DFT results

Fe1 Ge2 O6 Sr1 (C2/c, no. 15) by r2SCAN+U -> largest local moment 3.50 Bohr magnetons, volume magnetization μ0M 0.00 T, energy of the lowest non-ferromagnetic order relative to the ferromagnetic state -3 meV per magnetic atom
La1 Sb1 Sm1 (I4/mmm, no. 139) by r²SCAN (remark: 4f moments left out) -> largest local moment 0.38 Bohr magnetons, volume magnetization μ0M 0.15 T, magnitude of the spin polarization at the Fermi level 6 %, energy of the lowest non-ferromagnetic order relative to the ferromagnetic state 10 meV per magnetic atom
As2 Ca2 Mg1 Mn2 O2 (I4̄m2, no. 119) by r²SCAN -> largest local moment 3.99 Bohr magnetons, volume magnetization μ0M 0.00 T, magnitude of the spin polarization at the Fermi level 100 %, energy of the lowest non-ferromagnetic order relative to the ferromagnetic state -71 meV per magnetic atom
Fe3 K1 O7 V1 (P3, no. 143) by r²SCAN -> largest local moment 3.64 Bohr magnetons, volume magnetization μ0M 0.29 T, magnitude of the spin polarization at the Fermi level 100 %, energy of the lowest non-ferromagnetic order relative to the ferromagnetic state -213.7 meV per magnetic atom
Cu1 Fe1 Pt1 Rh1 (P4mm, no. 99) by r²SCAN -> largest local moment 3.43 Bohr magnetons, volume magnetization μ0M 0.99 T, magnitude of the spin polarization at the Fermi level 28 %, energy of the lowest non-ferromagnetic order relative to the ferromagnetic state 100 meV per magnetic atom
ZrNbF6 (Fm-3m) by r²SCAN -> largest local moment 1.51 Bohr magnetons, volume magnetization μ0M 0.00 T, energy of the lowest non-ferromagnetic order relative to the ferromagnetic state -17 meV per magnetic atom
Ag3 F12 K5 (C2/m, no. 12) by r²SCAN -> largest local moment 0.81 Bohr magnetons, volume magnetization μ0M 0.00 T, energy of the lowest non-ferromagnetic order relative to the ferromagnetic state -58 meV per magnetic atom
Cs2 O4 Rb2 Ru1 (C2/m, no. 12) by r²SCAN -> largest local moment 1.00 Bohr magnetons, volume magnetization μ0M 0.11 T, energy of the lowest non-ferromagnetic order relative to the ferromagnetic state 0.0 meV per magnetic atom
Cr1 O2 (C2/m, no. 12) by r²SCAN -> largest local moment 1.87 Bohr magnetons, volume magnetization μ0M 0.80 T, magnitude of the spin polarization at the Fermi level 100 %, energy of the lowest non-ferromagnetic order relative to the ferromagnetic state 20 meV per magnetic atom; vs measured: Cr1 O2 (P42/mnm): saturation magnetisation = 0.647 T (298 K)
Ag1 Cd1 F16 Mo2 (P1̄, no. 2) by r2SCAN+U -> largest local moment 0.55 Bohr magnetons, volume magnetization μ0M 0.00 T, energy of the lowest non-ferromagnetic order relative to the ferromagnetic state -4.2 meV per magnetic atom
Ba1 Co2 O5 Y1 (P4/mmm, no. 123) by r2SCAN+U -> largest local moment 2.22 Bohr magnetons, volume magnetization μ0M 0.00 T, magnitude of the spin polarization at the Fermi level 0.0 %, energy of the lowest non-ferromagnetic order relative to the ferromagnetic state -32 meV per magnetic atom
NaAgFe2O4 (P21) by r2SCAN+U -> largest local moment 3.70 Bohr magnetons, volume magnetization μ0M 0.00 T, energy of the lowest non-ferromagnetic order relative to the ferromagnetic state -278 meV per magnetic atom